bare α-Al2O3(0001), F atom (in C2F3O2; bonded to C, and to Al of the surface) of reacted CF3COOH (split into C2F3O2 (on Al) and H (on O)), coverage 0.73 per nm² / PBEsol ΔSCF on r²SCAN+rVV10 geometries (remark: its lab check passed, but had no case like this; other products may be lower) / F 1s core-level binding energy (CLBE, from the surface's pre-adsorption vacuum level, aligned to one measured peak) 693.59 eV
surface-hydroxylated m-HfO2(-111) (2.3 OH_t and 2.3 OH_br per nm²), F atom (bonded to Xe) of intact adsorbed XeF2, coverage 0.76 per nm² / HSE06 ΔSCF on r²SCAN+rVV10 geometries (remark: its lab check passed, but had no case like this; at best metastable, as a reacted form is lower; less sure, as electrons probably drifted into a level that the hole pulls down) / F 1s core-level binding energy (CLBE, from the surface's pre-adsorption vacuum level, aligned to one measured peak) 690.42 eV